Computed values

DFT-r2SCAN gives Al3Ca3Si2Zn (P-62m, No. 189) an ω_p of 3.21 eV, an rms band velocity at the Fermi level of 4.92 ×10⁵ m/s, a ρ_0λ product of 25.0 ×10⁻¹⁶ Ω m², a smallest intraband plasma frequency of 2.99 eV, a largest intraband plasma frequency of 3.32 eV and an electrical resistivity times electron mean free path (ρ·λ) for transport along the best axis of 24.3 ×10⁻¹⁶ Ω m². r2SCAN+rVV10 gives Ag8LaTe6 (R-3, No. 148) an ω_p of 1.86 eV, an rms band velocity at the Fermi level of 3.06 ×10⁵ m/s, a ρ_0λ product of 47.7 ×10⁻¹⁶ Ω m², a smallest intraband plasma frequency of 1.51 eV, a largest intraband plasma frequency of 2.01 eV and an electrical resistivity times electron mean free path (ρ·λ) for transport along the best axis of 42.3 ×10⁻¹⁶ Ω m². DFT-r2SCAN predicts that Pd6Pt5Rh (Immm, No. 71) has an ω_p of 5.68 eV, an rms band velocity at the Fermi level of 3.60 ×10⁵ m/s, a ρ_0λ product of 6.96 ×10⁻¹⁶ Ω m², a smallest intraband plasma frequency of 5.47 eV, a largest intraband plasma frequency of 5.82 eV and an electrical resistivity times electron mean free path (ρ·λ) for transport along the best axis of 6.80 ×10⁻¹⁶ Ω m². DFT-r2SCAN gives LaMgZn2 (Fm-3m, No. 225) an ω_p of 5.07 eV, an rms band velocity at the Fermi level of 7.43 ×10⁵ m/s and a ρ_0λ product of 14.3 ×10⁻¹⁶ Ω m². DFT-r2SCAN gives AlGa3Zn (P-1, No. 2) an ω_p of 9.02 eV, an rms band velocity at the Fermi level of 13.2 ×10⁵ m/s, a ρ_0λ product of 8.34 ×10⁻¹⁶ Ω m², a smallest intraband plasma frequency of 7.73 eV, a largest intraband plasma frequency of 10.07 eV and an electrical resistivity times electron mean free path (ρ·λ) for transport along the best axis of 6.89 ×10⁻¹⁶ Ω m². DFT-r2SCAN gives Co5Ni3 (I-4m2, No. 119) an ω_p of 6.48 eV, an rms band velocity at the Fermi level of 4.83 ×10⁵ m/s, a ρ_0λ product of 8.09 ×10⁻¹⁶ Ω m², a smallest intraband plasma frequency of 6.32 eV, a largest intraband plasma frequency of 6.56 eV and an electrical resistivity times electron mean free path (ρ·λ) for transport along the best axis of 7.42 ×10⁻¹⁶ Ω m². DFT-r2SCAN predicts that BiGeLa4 (P2_1/m, No. 11) has an ω_p of 1.47 eV, an rms band velocity at the Fermi level of 1.94 ×10⁵ m/s, a ρ_0λ product of 48.1 ×10⁻¹⁶ Ω m², a smallest intraband plasma frequency of 1.42 eV, a largest intraband plasma frequency of 1.52 eV and an electrical resistivity times electron mean free path (ρ·λ) for transport along the best axis of 45.2 ×10⁻¹⁶ Ω m². r2SCAN+rVV10 gives Cs2Rb3SrBr6 (C2/m) an ω_p of 1.68 eV, an rms band velocity at the Fermi level of 4.44 ×10⁵ m/s, a ρ_0λ product of 84.6 ×10⁻¹⁶ Ω m², a smallest intraband plasma frequency of 1.38 eV, a largest intraband plasma frequency of 2.02 eV and an electrical resistivity times electron mean free path (ρ·λ) for transport along the best axis of 64.0 ×10⁻¹⁶ Ω m². DFT-r2SCAN gives O6PtRuSr2 (C2/m, No. 12) an ω_p of 0.63 eV, an rms band velocity at the Fermi level of 1.48 ×10⁵ m/s, a ρ_0λ product of 225 ×10⁻¹⁶ Ω m², a smallest intraband plasma frequency of 0.17 eV, a largest intraband plasma frequency of 0.77 eV and an electrical resistivity times electron mean free path (ρ·λ) for transport along the best axis of 128 ×10⁻¹⁶ Ω m². DFT-r2SCAN gives Au10In2Sr (Fmmm, No. 69) an ω_p of 5.02 eV, an rms band velocity at the Fermi level of 8.33 ×10⁵ m/s, a ρ_0λ product of 17.3 ×10⁻¹⁶ Ω m², a smallest intraband plasma frequency of 4.32 eV, a largest intraband plasma frequency of 5.58 eV and an electrical resistivity times electron mean free path (ρ·λ) for transport along the best axis of 13.9 ×10⁻¹⁶ Ω m². DFT-r2SCAN gives B6Co2IrY2 (Cmmm, No. 65) an ω_p of 2.70 eV, an rms band velocity at the Fermi level of 2.77 ×10⁵ m/s, a ρ_0λ product of 20.6 ×10⁻¹⁶ Ω m², a smallest intraband plasma frequency of 2.19 eV, a largest intraband plasma frequency of 3.13 eV and an electrical resistivity times electron mean free path (ρ·λ) for transport along the best axis of 16.3 ×10⁻¹⁶ Ω m². DFT-r2SCAN gives LaMn2P2 (I4/mmm) an ω_p of 2.14 eV, an rms band velocity at the Fermi level of 2.71 ×10⁵ m/s, a ρ_0λ product of 31.4 ×10⁻¹⁶ Ω m², a smallest intraband plasma frequency of 1.48 eV, a largest intraband plasma frequency of 2.40 eV and an electrical resistivity times electron mean free path (ρ·λ) for transport along the best axis of 26.5 ×10⁻¹⁶ Ω m². DFT-r2SCAN gives Ag4Ba2GaSn3 (P-4m2, No. 115) an ω_p of 4.65 eV, an rms band velocity at the Fermi level of 6.78 ×10⁵ m/s, a ρ_0λ product of 15.9 ×10⁻¹⁶ Ω m², a smallest intraband plasma frequency of 3.88 eV, a largest intraband plasma frequency of 5.00 eV and an electrical resistivity times electron mean free path (ρ·λ) for transport along the best axis of 13.7 ×10⁻¹⁶ Ω m². DFT-r2SCAN predicts that BGe3Ta5 (P6_3/mcm, No. 193) has an ω_p of 3.70 eV, an rms band velocity at the Fermi level of 4.30 ×10⁵ m/s, a ρ_0λ product of 16.5 ×10⁻¹⁶ Ω m², a smallest intraband plasma frequency of 3.40 eV, a largest intraband plasma frequency of 4.22 eV and an electrical resistivity times electron mean free path (ρ·λ) for transport along the best axis of 12.9 ×10⁻¹⁶ Ω m². DFT-r2SCAN predicts that LaHfNi10 (Pmmm) has an ω_p of 3.47 eV, an rms band velocity at the Fermi level of 2.95 ×10⁵ m/s, a ρ_0λ product of 14.0 ×10⁻¹⁶ Ω m², a smallest intraband plasma frequency of 2.83 eV, a largest intraband plasma frequency of 3.93 eV and an electrical resistivity times electron mean free path (ρ·λ) for transport along the best axis of 11.0 ×10⁻¹⁶ Ω m². r2SCAN+rVV10 predicts that tin ditelluride (I4/mmm, No. 139) has an ω_p of 4.54 eV, an rms band velocity at the Fermi level of 6.50 ×10⁵ m/s, a ρ_0λ product of 19.2 ×10⁻¹⁶ Ω m², a smallest intraband plasma frequency of 0.74 eV, a largest intraband plasma frequency of 5.54 eV and an electrical resistivity times electron mean free path (ρ·λ) for transport along the best axis of 13.0 ×10⁻¹⁶ Ω m². DFT-r2SCAN predicts that Sr2Cu4AgAs3 (P-4m2) has an ω_p of 3.28 eV, an rms band velocity at the Fermi level of 5.53 ×10⁵ m/s, a ρ_0λ product of 28.2 ×10⁻¹⁶ Ω m², a smallest intraband plasma frequency of 1.65 eV, a largest intraband plasma frequency of 3.84 eV and an electrical resistivity times electron mean free path (ρ·λ) for transport along the best axis of 21.4 ×10⁻¹⁶ Ω m². DFT-r2SCAN gives B4RhZr (Pbam, No. 55) an ω_p of 3.09 eV, an rms band velocity at the Fermi level of 3.33 ×10⁵ m/s, a ρ_0λ product of 19.3 ×10⁻¹⁶ Ω m², a smallest intraband plasma frequency of 2.59 eV, a largest intraband plasma frequency of 3.35 eV and an electrical resistivity times electron mean free path (ρ·λ) for transport along the best axis of 15.5 ×10⁻¹⁶ Ω m². DFT-r2SCAN gives Au5BaIn2 (Immm, No. 71) an ω_p of 4.89 eV, an rms band velocity at the Fermi level of 7.86 ×10⁵ m/s, a ρ_0λ product of 17.0 ×10⁻¹⁶ Ω m², a smallest intraband plasma frequency of 4.54 eV, a largest intraband plasma frequency of 5.31 eV and an electrical resistivity times electron mean free path (ρ·λ) for transport along the best axis of 15.0 ×10⁻¹⁶ Ω m². DFT-r2SCAN gives S6Sc4Sr (Cmcm, No. 63) an ω_p of 2.57 eV, an rms band velocity at the Fermi level of 3.56 ×10⁵ m/s, a ρ_0λ product of 28.6 ×10⁻¹⁶ Ω m², a smallest intraband plasma frequency of 0.82 eV, a largest intraband plasma frequency of 3.33 eV and an electrical resistivity times electron mean free path (ρ·λ) for transport along the best axis of 18.2 ×10⁻¹⁶ Ω m². r2SCAN+rVV10 gives Ra4SbBr4 (C2/m) an ω_p of 1.71 eV, an rms band velocity at the Fermi level of 3.50 ×10⁵ m/s, a ρ_0λ product of 62.5 ×10⁻¹⁶ Ω m², a smallest intraband plasma frequency of 1.00 eV, a largest intraband plasma frequency of 2.31 eV and an electrical resistivity times electron mean free path (ρ·λ) for transport along the best axis of 34.7 ×10⁻¹⁶ Ω m². DFT-r2SCAN predicts that P2Ru3V (Pmc2_1, No. 26) has an ω_p of 1.17 eV, an rms band velocity at the Fermi level of 1.56 ×10⁵ m/s, a ρ_0λ product of 59.7 ×10⁻¹⁶ Ω m², a smallest intraband plasma frequency of 1.05 eV, a largest intraband plasma frequency of 1.27 eV and an electrical resistivity times electron mean free path (ρ·λ) for transport along the best axis of 51.1 ×10⁻¹⁶ Ω m². DFT-r2SCAN gives InSr4Zn3 (Pmm2, No. 25) an ω_p of 3.45 eV, an rms band velocity at the Fermi level of 4.25 ×10⁵ m/s, a ρ_0λ product of 19.1 ×10⁻¹⁶ Ω m², a smallest intraband plasma frequency of 1.98 eV, a largest intraband plasma frequency of 4.26 eV and an electrical resistivity times electron mean free path (ρ·λ) for transport along the best axis of 12.7 ×10⁻¹⁶ Ω m². DFT-r2SCAN gives GaMnMo2N (P4/mmm, No. 123) an ω_p of 4.53 eV, an rms band velocity at the Fermi level of 4.51 ×10⁵ m/s, a ρ_0λ product of 11.5 ×10⁻¹⁶ Ω m², a smallest intraband plasma frequency of 3.80 eV, a largest intraband plasma frequency of 4.85 eV and an electrical resistivity times electron mean free path (ρ·λ) for transport along the best axis of 10.6 ×10⁻¹⁶ Ω m².